Within transition-state theory on rev-vdW-DF2//r2SCAN+rVV10 (no better than guessing on published processes), the initial uptake of tetrakis(dimethylamido)titanium with no inhibitor on bare Ru(0001) as against amorphous TiO2 with 4.1 × 10¹⁴ OH/cm² (gas-phase precursor at a pressure of 10 Pa) (remark: this method missed its lab check on sticking probabilities; first steps on ideal surfaces, not a film's selectivity; one patch of a glass that a learned potential made; this approach missed its lab check on selectivity; uptake on Ru(0001) may be too high; uptake on TiO2 may be too high) is found to have a log10 of the uptake rate on Ru(0001) over that on TiO2 (150 °C) of 0.0, a log10 of the uptake rate on Ru(0001) over that on TiO2 (250 °C) of 0.0 and a log10 of the uptake rate on Ru(0001) over that on TiO2 (350 °C) of 0.0.